Simulation summary

[r2SCAN meta-GGA] rhombohedral Ca3Pd7In2 (space group R-3m): real part of the dielectric function at 633 nm = -5.9, imaginary part of the relative permittivity at 633 nm = 16
[r2SCAN+rVV10] trigonal RbKZn2BiAs (space group P3m1): real part of the dielectric function at 633 nm = 12, imaginary part of the relative permittivity at 633 nm = 3.6
[r2SCAN meta-GGA] hexagonal PtCd2Ga (space group P6_3/mmc): real part of the dielectric function at 633 nm = 4.5, imaginary part of the relative permittivity at 633 nm = 24
[r2SCAN meta-GGA] tetragonal Hf5Si3 (space group I4/mcm): real part of the dielectric function at 633 nm = 5.6, imaginary part of the relative permittivity at 633 nm = 16
[r2SCAN meta-GGA] Ca2LaAg9 (space group R-3m): real part of the dielectric function at 633 nm = -13, imaginary part of the relative permittivity at 633 nm = 8.2
[r2SCAN meta-GGA] orthorhombic Ta3Ru5 (space group Pbam): real part of the dielectric function at 633 nm = 19, imaginary part of the relative permittivity at 633 nm = 26
[r2SCAN+rVV10] orthorhombic TeSeBr (space group Cmcm): real part of the dielectric function at 633 nm = 8.9, imaginary part of the relative permittivity at 633 nm = 3.3
[r2SCAN meta-GGA] ZrTaGa (space group Fmmm): real part of the dielectric function at 633 nm = 3.4, imaginary part of the relative permittivity at 633 nm = 21
[r2SCAN meta-GGA] rhombohedral CaAg4Zn2Al (space group R-3m): real part of the dielectric function at 633 nm = -13, imaginary part of the relative permittivity at 633 nm = 14
[r2SCAN meta-GGA] tetragonal YMgSi2 (space group I4_1/amd): real part of the dielectric function at 633 nm = 2.5, imaginary part of the relative permittivity at 633 nm = 21
[r2SCAN meta-GGA] La2Pt4ZnAs3 (space group P-4m2): real part of the dielectric function at 633 nm = 4.1, imaginary part of the relative permittivity at 633 nm = 16
[r2SCAN meta-GGA] Nb10Ga6C (space group P-31m): real part of the dielectric function at 633 nm = 1.9, imaginary part of the relative permittivity at 633 nm = 27
[r2SCAN meta-GGA] orthorhombic LaMgRh (space group Pnma): real part of the dielectric function at 633 nm = 3.8, imaginary part of the relative permittivity at 633 nm = 21
[r2SCAN meta-GGA] tetragonal LaNi2Cu2 (space group I4/mmm): real part of the dielectric function at 633 nm = 0.80, imaginary part of the relative permittivity at 633 nm = 23
[r2SCAN meta-GGA] Y2Pd2Sn (space group Cmmm): real part of the dielectric function at 633 nm = 0.81, imaginary part of the relative permittivity at 633 nm = 15
[r2SCAN meta-GGA] EuPb3 (space group Pm-3m): real part of the dielectric function at 633 nm = -28, imaginary part of the relative permittivity at 633 nm = 19